First-principles data

EtCpH adsorbed on Ru(10-15), EtCpH: 1-ethylcyclopentadiene; r2SCAN+rVV10//rev-vdW-DF2 (remark: the same calculation in rev-vdW-DF2 missed its lab check); adsorption energy, with more negative values meaning stronger binding -3.46 eV; formation energy (reference species: CH4(g), H2(g)) 4.57 eV
SiMe3F adsorbed on a free monolayer of MoS2, non-dissociative adsorption, θ = 0.72 nm⁻²; rev-vdW-DF2//r2SCAN+rVV10 (remark: not checked against measurements); Ead (negative values indicate attraction to the surface) -0.32 eV
trimethylindium (TMI) on pristine InP(110), non-dissociative adsorption, θ = 0.68 nm⁻²; RPBE-D3//r2SCAN+rVV10 (remark: the same calculation in r2SCAN+rVV10 missed its lab check; partly dissociated, with a bond stretched by over 18%; at best metastable, as a reacted form is lower in r2SCAN+rVV10); Ead (negative values indicate attraction to the surface) -1.10 eV
SiH3N(CH3)2 adsorbed on Si-terminated IrSi(011) (axes b < a < c); RPBE//rev-vdW-DF2 (remark: the same calculation in rev-vdW-DF2 missed its lab check; a pose with a barely broken bond is lower; some starts fell apart, so it may be short-lived); adsorption energy, with more negative values meaning stronger binding -0.35 eV; formation energy relative to CH4(g), NH3(g), SiH4(g) and H2(g) 1.78 eV
tricarbonyl(1,3-cyclohexadiene)ruthenium adsorbed on β-Si3N4(0001) with 6.0 F and 6.0 NH per nm², non-dissociative adsorption, θ = 0.67 nm⁻²; rev-vdW-DF2//r2SCAN+rVV10 (remark: not checked against measurements); Ead (negative values indicate attraction to the surface) -0.52 eV
cyclo[CH(SiCl3)CHCHCHCH] adsorbed on RuSi(110) (CsCl structure) with mixed Ru/Si termination; RPBE//rev-vdW-DF2 (remark: the same calculation in rev-vdW-DF2 missed its lab check); adsorption energy, with more negative values meaning stronger binding 0.04 eV; formation energy relative to HCl(g), SiH4(g), CH4(g) and H2(g) 4.56 eV
COS adsorbed on α-cristobalite SiO2(101) with 4.9 × 10¹⁴ single silanols per cm², non-dissociative adsorption, θ = 0.61 nm⁻²; ωB97M-V//r2SCAN+rVV10 (remark: the same calculation in r2SCAN+rVV10 missed its lab check); Ead (negative values indicate attraction to the surface) -0.32 eV
CH2F2 adsorbed on bare CoSi2(111), ending in a Si-Co-Si trilayer, coverage 0.91 per nm², intact; r2SCAN+rVV10 (remark: not checked against measurements); Ead (negative values indicate attraction to the surface) -0.21 eV
SiMe3Cl adsorbed on bare Si0.5Ge0.5(100), with buckled dimers (p(2×2)), non-dissociative adsorption, θ = 0.82 nm⁻²; ωB97M-V//r2SCAN+rVV10 (remark: the same calculation in r2SCAN+rVV10 missed its lab check; one random arrangement of the alloy; at best metastable, as a reacted form is lower in r2SCAN+rVV10); Ead (negative values indicate attraction to the surface) -0.85 eV
PH3 surface species on tetragonal MoSi2(110) with Mo and Si in the outermost layer; r2SCAN+rVV10//rev-vdW-DF2 (remark: the same calculation in rev-vdW-DF2 missed its lab check); adsorption energy, with more negative values meaning stronger binding -1.63 eV
Mo(C6H6)2 on clean α-MoO3(010), non-dissociative adsorption, θ = 0.77 nm⁻²; r2SCAN+rVV10 (remark: not checked against measurements; the gap nearly closes, so it's sensitive to the cell and method; at best metastable, as a reacted form is lower in r2SCAN+rVV10); Ead (negative values indicate attraction to the surface) -2.24 eV
CHF3 on mono-F-terminated Si(100)-(2×1), both dimer atoms carrying one F each, non-dissociative adsorption, θ = 0.85 nm⁻²; r2SCAN+rVV10 (remark: not checked against measurements); Ead (negative values indicate attraction to the surface) -0.35 eV
Ru(EtCp)2 adsorbed on Mo(110), with half a layer of O in threefold hollows (2×1), coverage 0.89 per nm², intact; r2SCAN+rVV10 (remark: not checked against measurements); Ead (negative values indicate attraction to the surface) -1.11 eV
AlMe2Cl adsorbed on GaN(0001), with NH2 on three in four of the top Ga atoms and NH3 on the rest, non-dissociative adsorption, θ = 0.95 nm⁻²; RPBE-D3//r2SCAN+rVV10 (remark: not checked against measurements; the slab has an unscreened polarization field; counts from the monomer, though the vapour can be largely dimers); Ead (negative values indicate attraction to the surface) -1.24 eV
HfCp(NMe2)3 adsorbed on bare AlN(10-10), non-dissociative adsorption, θ = 0.59 nm⁻²; rev-vdW-DF2//r2SCAN+rVV10 (remark: not checked against measurements; partly dissociated, with a bond stretched by over 18%; at best metastable, as a reacted form is lower in r2SCAN+rVV10); Ead (negative values indicate attraction to the surface) -3.77 eV
SiMe3(NMe2) adsorbed on fluorinated monoclinic HfO2(001), with 7.6 bridging F per nm², non-dissociative adsorption, θ = 0.95 nm⁻²; r2SCAN+rVV10 (remark: not checked against measurements; one of several forms of this termination; the surface is metastable, as it has a lower form); Ead (negative values indicate attraction to the surface) -1.32 eV
CH3OH on the (111) surface of platinum; r2SCAN+rVV10//rev-vdW-DF2 (remark: the same calculation in rev-vdW-DF2 missed its lab check); adsorption energy, with more negative values meaning stronger binding -0.74 eV; E_form (ref. CH4(g), H2O(g), H2(g)) 0.54 eV
iPrOH adsorbed on bare TiN(111), ending in Ti, non-dissociative adsorption, θ = 1.08 nm⁻²; vdW-DF2 (remark: the same calculation in r2SCAN+rVV10 missed its lab check; at best metastable, as a reacted form is lower in r2SCAN+rVV10); Ead (negative values indicate attraction to the surface) -1.01 eV
TiI4 adsorbed on bare NiAl(110), coverage 1.08 per nm², intact; r2SCAN+rVV10 (remark: this method missed its lab check; at best metastable, as a reacted form is lower in r2SCAN+rVV10); Ead (negative values indicate attraction to the surface) -2.21 eV
GaMe3 adsorbed on fluorinated α-Al2O3(0001), with 15.3 bridging F per nm², non-dissociative adsorption, θ = 0.73 nm⁻²; RPA@PBEsol//r2SCAN+rVV10 (remark: not checked against measurements); Ead (negative values indicate attraction to the surface) -0.24 eV
Hf(NMe2)4 adsorbed on chlorinated rutile TiO2(110), with 2.6 terminal Cl and 2.6 bridging Cl per nm², non-dissociative adsorption, θ = 0.87 nm⁻²; r2SCAN+rVV10 (remark: not checked against measurements; partly dissociated, with a bond stretched by over 18%; the gap nearly closes, so it's sensitive to the cell and method; depends on the slab's thickness; at best metastable, as a reacted form is lower in r2SCAN+rVV10); Ead (negative values indicate attraction to the surface) -1.48 eV
SiH3(NMe2) adsorbed on fluorinated wurtzite ZnO(10-10), with 11.9 F per nm², coverage 0.75 per nm², intact; r2SCAN+rVV10 (remark: not checked against measurements; the surface is metastable, as it has a lower form; at best metastable, as a reacted form is lower in r2SCAN+rVV10; a bond of the surface opens); Ead (negative values indicate attraction to the surface) -1.34 eV
AlBr2I on the Al-terminated (110) surface of Al3Ti; optB88-vdW//rev-vdW-DF2 (remark: the same calculation in rev-vdW-DF2 missed its lab check); adsorption energy, with more negative values meaning stronger binding -2.26 eV; formation energy relative to Al(s), HBr(g), HI(g) and H2(g) -5.41 eV
SiCl3CH2CHCH2* on the Ni-terminated δ-Ni2Si(100) surface (axes b < a < c); RPBE//rev-vdW-DF2 (remark: the same calculation in rev-vdW-DF2 missed its lab check); adsorption energy, with more negative values meaning stronger binding -0.40 eV; formation energy relative to CH4(g), SiH4(g), HCl(g) and H2(g) 0.73 eV
C2H4 on the (211) surface of iridium; rev-vdW-DF2 (remark: this method missed its lab check); adsorption energy, with more negative values meaning stronger binding -2.01 eV; formation energy (reference species: CH4(g), H2(g)) 0.34 eV
W(CO)6 adsorbed on the clean Cu2O(111) surface, non-dissociative adsorption, θ = 0.81 nm⁻²; ωB97M-V//r2SCAN+rVV10 (remark: not checked against measurements; the surface is metastable, as it has a lower form; a bond of the surface opens); Ead (negative values indicate attraction to the surface) -1.34 eV
O2 on fluorinated bixbyite Y2O3(111) (3.1 bridging F/nm²), non-dissociative adsorption, θ = 0.52 nm⁻²; HSE06-D3//r2SCAN+rVV10 (remark: not checked against measurements); Ead (negative values indicate attraction to the surface) -0.17 eV
atomic N on free-standing single-layer WS2, adsorbate loading of 0.72 per nm²; ωB97M-V//r2SCAN+rVV10 (remark: not checked against measurements; at best metastable, as a reacted form is lower in r2SCAN+rVV10); Ead (negative values indicate attraction to the surface) -0.75 eV; adsorption energy E_ads, with ½ E(N2) as the adsorbate reference 4.25 eV
SiBrI3 on the Si-terminated (110) surface of Mo3Si; RPBE//rev-vdW-DF2 (remark: the same calculation in rev-vdW-DF2 missed its lab check); adsorption energy, with more negative values meaning stronger binding -0.87 eV; formation energy relative to HBr(g), SiH4(g), HI(g) and H2(g) -3.26 eV
ZnMe2 adsorbed on bare RuAl(110), non-dissociative adsorption, θ = 1.00 nm⁻²; rev-vdW-DF2 (remark: the same calculation in r2SCAN+rVV10 missed its lab check; at best metastable, as a reacted form is lower in r2SCAN+rVV10); Ead (negative values indicate attraction to the surface) -1.45 eV
tricarbonyl(2,3-dimethylbutadiene)ruthenium adsorbed on bare β-Mo2N(001), non-dissociative adsorption, θ = 0.69 nm⁻²; vdW-DF2 (remark: the same calculation in r2SCAN+rVV10 missed its lab check; partly dissociated, with a bond stretched by over 18%; the surface is metastable, as it has a lower form); Ead (negative values indicate attraction to the surface) -1.74 eV
3-hexyne adsorbed on bare W(110), coverage 0.88 per nm², intact; rev-vdW-DF2 (remark: the same calculation in r2SCAN+rVV10 missed its lab check); Ead (negative values indicate attraction to the surface) -4.52 eV